Computed values

## FePd$_{2}$Pt (Fmmm)
EAM (force field) results
highest zone-centre vibration of the computed cell: 236.9 cm⁻¹

## zinc-blende GaSb (F-43m)
LDA results
volume: 28 Å³ per atom